Computed values

Q: What does DFT-PBE give for Ge2MgN8Sn2Zn3 (space group P1, No. 1)?
A: The volume is 12.9 Å³ per atom.

Q: What does DFT-PBEsol give for IrMoO5 (space group Pm, No. 6)?
A: The lattice constant a is 3.906 Å, the lattice constant b is 3.755 Å, the lattice constant c is 6.471 Å, the density is 6.756 g/cm³, the mean distance to the nearest neighbour is 1.883 Å and the mean distance from Mo to its 6 nearest neighbours is 1.930 Å.